First-principles data

Within DFT (r2SCAN), Ca2NiPt3Ge4 in P-4m2 is found to have a formation energy of -0.76 eV/atom.
Within r2SCAN+rVV10, Sb2TeSe2 in Pnma is found to have a formation energy of -0.15 eV/atom.
Na3Y2ScO6 in #12 was studied in DFT (r2SCAN), where its formation energy equals -3.05 eV/atom.
Within DFT (r2SCAN), Sc4MgIr2Ga in #166 is found to have a formation energy of -0.75 eV/atom.
Within DFT (r2SCAN), ZrCuGa5 in P4/mmm is found to have a formation energy of -0.26 eV/atom.
CaLa2YSb4 in P2/m was studied in r2SCAN+rVV10, where its formation energy equals -1.32 eV/atom.
Within r2SCAN+rVV10, KLi2Np3S8 in R3m is found to have a formation energy of -1.58 eV/atom.
Within r2SCAN+rVV10, C15H12Br2O in #9 is found to have a formation energy of -0.06 eV/atom.
Within DFT (r2SCAN), Sr2Pd2Ge in #43 is found to have a formation energy of -0.76 eV/atom.
Within DFT (r2SCAN), TaNb12Bi3 in Pmmm is found to have a formation energy of -0.05 eV/atom.
KCeCoS3 in #63 was studied in DFT (r2SCAN), where its formation energy equals -1.58 eV/atom.
Within r2SCAN+rVV10, La3NSe3 in P21/c is found to have a formation energy of -2.22 eV/atom.
Within r2SCAN+rVV10, C4H7I2NS2 in #9 is found to have a formation energy of -0.10 eV/atom.
TlFe2S2 in #63 was studied in DFT (r2SCAN), where its formation energy equals -0.47 eV/atom.
LiTl2PaTe4 in P2/m was studied in r2SCAN+rVV10, where its formation energy equals -0.77 eV/atom.
SrNdCuSe2S in #63 was studied in DFT (r2SCAN), where its formation energy equals -1.83 eV/atom.
Within DFT (r2SCAN), SrPd2Zn in #166 is found to have a formation energy of -0.61 eV/atom.
Within r2SCAN+rVV10, Sc7IrBr12 in #148 is found to have a formation energy of -1.74 eV/atom.
Within DFT (r2SCAN), YFeIrGe2 in #119 is found to have a formation energy of -0.62 eV/atom.
YMnW2O8 in P-1 was studied in r2SCAN+U, where its formation energy equals -2.59 eV/atom.
Tl2CaThTe4 in #10 was studied in r2SCAN+rVV10, where its formation energy equals -1.16 eV/atom.
Ba4RhO6 in #167 was studied in DFT (r2SCAN), where its formation energy equals -2.39 eV/atom.
Within DFT (r2SCAN), Mn5Sb2 in Ibam is found to have a formation energy of -0.10 eV/atom.
Within r2SCAN+rVV10, CsRbNaAs in #164 is found to have a formation energy of -0.48 eV/atom.